Formula	Space group	Method	Result
Fe₂Ni₅Ir₂	C2/m, no. 12	r²SCAN	mean Bader atomic volume of iron 10.1 Å^3; mean Bader atomic volume of nickel 11.0 Å^3; mean Bader atomic volume of iridium 16.0 Å^3
SrCu₂In₄	Pnma, no. 62	r²SCAN	mean Bader atomic volume of strontium 18.9 Å^3; mean Bader atomic volume of copper 18.4 Å^3; mean Bader atomic volume of indium 24.6 Å^3
RbCr₅S₈	C2/m, no. 12	r²SCAN	mean Bader atomic volume of rubidium 26.3 Å^3; mean Bader atomic volume of chromium 9.6 Å^3; mean Bader atomic volume of sulfur 23.9 Å^3
PdS₂ (palladium disulfide)	Pnnm, no. 58	r²SCAN	mean Bader atomic volume of palladium 16.1 Å^3; mean Bader atomic volume of sulfur 18.6 Å^3
Sr₃CaAl₈	P3m1, no. 156	r²SCAN	mean Bader atomic volume of strontium 19.5 Å^3; mean Bader atomic volume of calcium 15.2 Å^3; mean Bader atomic volume of aluminum 25.5 Å^3
Ca₂Au₄Ga₃Al	P-4m2, no. 115	r²SCAN	mean Bader atomic volume of calcium 14.5 Å^3; mean Bader atomic volume of gold 28.5 Å^3; mean Bader atomic volume of gallium 16.5 Å^3; mean Bader atomic volume of aluminum 9.7 Å^3
Ca₃Cu₂Zn₄	C2/m, no. 12	r²SCAN	mean Bader atomic volume of calcium 14.7 Å^3; mean Bader atomic volume of copper 22.1 Å^3; mean Bader atomic volume of zinc 24.2 Å^3
CsAgPaSe4	P21/m	r²SCAN+rVV10	mean Bader atomic volume of cesium 36.5 Å^3; mean Bader atomic volume of silver 20.0 Å^3; mean Bader atomic volume of protactinium 19.9 Å^3; mean Bader atomic volume of selenium 30.3 Å^3
Ce₃Si₆N₁₁	P4bm, no. 100	r²SCAN	mean Bader atomic volume of cerium 18.2 Å^3; mean Bader atomic volume of silicon 3.2 Å^3; mean Bader atomic volume of nitrogen 16.0 Å^3
Ag2Au5Zn	I4/mmm	r²SCAN	mean Bader atomic volume of silver 15.8 Å^3; mean Bader atomic volume of gold 18.6 Å^3; mean Bader atomic volume of zinc 11.5 Å^3
Ni₁₅CuSb₄	P4/mmm, no. 123	r²SCAN	mean Bader atomic volume of nickel 11.3 Å^3; mean Bader atomic volume of copper 10.7 Å^3; mean Bader atomic volume of antimony 16.1 Å^3
Cu₁₁Zn	P2/m, no. 10	r²SCAN	mean Bader atomic volume of copper 11.6 Å^3; mean Bader atomic volume of zinc 11.5 Å^3
Zn2TiO4	C2/m	r²SCAN	mean Bader atomic volume of zinc 10.4 Å^3; mean Bader atomic volume of titanium 7.0 Å^3; mean Bader atomic volume of oxygen 12.7 Å^3
Na2TiF6	P321	r²SCAN	mean Bader atomic volume of sodium 8.3 Å^3; mean Bader atomic volume of titanium 6.5 Å^3; mean Bader atomic volume of fluorine 16.4 Å^3
EuScGe	I4/mmm, no. 139	r²SCAN	mean Bader atomic volume of europium 23.4 Å^3; mean Bader atomic volume of scandium 16.4 Å^3; mean Bader atomic volume of germanium 37.1 Å^3
Sc₂InIO₈	Cmmm, no. 65	r²SCAN	mean Bader atomic volume of scandium 8.5 Å^3; mean Bader atomic volume of indium 11.9 Å^3; mean Bader atomic volume of iodine 8.3 Å^3; mean Bader atomic volume of oxygen 13.5 Å^3
NbAt2Cl2	Immm	r²SCAN+rVV10	mean Bader atomic volume of niobium 14.5 Å^3; mean Bader atomic volume of astatine 41.6 Å^3; mean Bader atomic volume of chlorine 29.2 Å^3
Ca₂Ni₃CuSb₄	P-4m2, no. 115	r²SCAN	mean Bader atomic volume of calcium 14.4 Å^3; mean Bader atomic volume of nickel 16.4 Å^3; mean Bader atomic volume of copper 15.8 Å^3; mean Bader atomic volume of antimony 26.7 Å^3
Au4GaBi	C2/m	r²SCAN	mean Bader atomic volume of gold 22.3 Å^3; mean Bader atomic volume of gallium 12.4 Å^3; mean Bader atomic volume of bismuth 26.2 Å^3
CuAuGa	P42/mmc	r²SCAN	mean Bader atomic volume of copper 11.5 Å^3; mean Bader atomic volume of gold 24.3 Å^3; mean Bader atomic volume of gallium 15.7 Å^3
ZrTi₂Fe₃	P4/mmm, no. 123	r²SCAN	mean Bader atomic volume of zirconium 14.4 Å^3; mean Bader atomic volume of titanium 10.5 Å^3; mean Bader atomic volume of iron 17.5 Å^3
Ca2CoIr3	R-3m	r²SCAN	mean Bader atomic volume of calcium 12.1 Å^3; mean Bader atomic volume of cobalt 13.6 Å^3; mean Bader atomic volume of iridium 21.8 Å^3
MnGeS₃	P2₁/c, no. 14	r²SCAN+rVV10	mean Bader atomic volume of manganese 13.3 Å^3; mean Bader atomic volume of germanium 12.7 Å^3; mean Bader atomic volume of sulfur 30.0 Å^3
AgBi₂	C2/m, no. 12	r²SCAN+rVV10	mean Bader atomic volume of silver 20.7 Å^3; mean Bader atomic volume of bismuth 30.4 Å^3
SrLaPd2P2	P63/mmc	r²SCAN	mean Bader atomic volume of strontium 18.4 Å^3; mean Bader atomic volume of lanthanum 20.9 Å^3; mean Bader atomic volume of palladium 22.0 Å^3; mean Bader atomic volume of phosphorus 23.2 Å^3
Y₈AsTe₃S₃	R-3m, no. 166	r²SCAN+rVV10	mean Bader atomic volume of yttrium 19.0 Å^3; mean Bader atomic volume of arsenic 32.4 Å^3; mean Bader atomic volume of tellurium 40.1 Å^3; mean Bader atomic volume of sulfur 28.3 Å^3
ScCuZn₄	Pmma, no. 51	r²SCAN	mean Bader atomic volume of scandium 12.1 Å^3; mean Bader atomic volume of copper 15.0 Å^3; mean Bader atomic volume of zinc 16.1 Å^3
Li₃Ca₃Bi₂Sb	P-62m, no. 189	r²SCAN+rVV10	mean Bader atomic volume of lithium 4.1 Å^3; mean Bader atomic volume of calcium 15.8 Å^3; mean Bader atomic volume of bismuth 55.8 Å^3; mean Bader atomic volume of antimony 60.6 Å^3
Ti₆MnSb₂	P-62m, no. 189	r²SCAN	mean Bader atomic volume of titanium 12.9 Å^3; mean Bader atomic volume of manganese 22.9 Å^3; mean Bader atomic volume of antimony 29.6 Å^3
Tl₃GeTe₃	P-1, no. 2	r²SCAN+rVV10	mean Bader atomic volume of thallium 31.9 Å^3; mean Bader atomic volume of germanium 18.9 Å^3; mean Bader atomic volume of tellurium 40.6 Å^3
CaSb2F8	C2/m	r²SCAN+rVV10	mean Bader atomic volume of calcium 11.9 Å^3; mean Bader atomic volume of antimony 18.0 Å^3; mean Bader atomic volume of fluorine 15.2 Å^3
Sr₂PtAuAl₄	Amm2, no. 38	r²SCAN	mean Bader atomic volume of strontium 20.4 Å^3; mean Bader atomic volume of platinum 39.7 Å^3; mean Bader atomic volume of gold 37.9 Å^3; mean Bader atomic volume of aluminum 15.8 Å^3